{"formula": "Ru4GeSi3", "sg": "P4/mmm", "case": "(110) surface, 4.1 Å film", "xc": "r2SCAN meta-GGA", "avg. NN distance r_NN [angstrom]": 2.451, "film thickness measured between the outermost atomic centers [angstrom]": 2.272, "minimum nearest-neighbour distance [angstrom]": 2.429}
{"formula": "TaMo3ReS10", "sg": "Cm", "case": "sheet, 2 layers", "xc": "HSE06+D3(BJ)", "calculated band gap [eV]": 0.78}